DFT results

GGA-PBEsol run on CoPd2 in C2/m, (001) surface, 5.9 Å film finished: total magnetic moment per atom = 0.9 μB per atom
LDA run on Si8Ge3Sn5 in P1, V_Si^{0} defect (site 6 of 8), pure-element reservoirs, 32-atom supercell (remark: doubtful: it includes the strain energy of another functional's geometry) finished: formation energy = 1.7 eV
vdW-DF2 run on C54-titanium disilicide, Pb_Si defect, 1/24 substitution (remark: doubtful: it includes the strain energy of another functional's geometry) finished: substitutional energy = 2.6 eV
r²SCAN run on AgAl in P4/mmm, (110) slab, 10.1-Å-thick slab (remark: doubtful) finished: DOS near EF (about ±0.2 eV) = 0.361 states/eV per atom
GGA-PBEsol run on BaPbHfZrO6 in F-43m finished: mixing enthalpy with respect to Fm-3m BaPbHf2O6 and Fm-3m BaPbZr2O6 = -0.274 meV per atom
GGA-PBEsol run on AgCu2SbTe4 in I-42m, Bi_Te defect, 1/20 substitution finished: DOS near EF (about ±0.4 eV) = 0.377 states/eV per atom
HSE run on GaBi2 in I4/mmm, (100) slab, 9.3-Å-thick slab finished: theoretical energy gap = 0.0 eV
MACE-MPA-0 (machine-learned potential) run on Rb4Al3InBi4H4 in P3m1 finished: formation energy from the elements = -0.3 eV atom⁻¹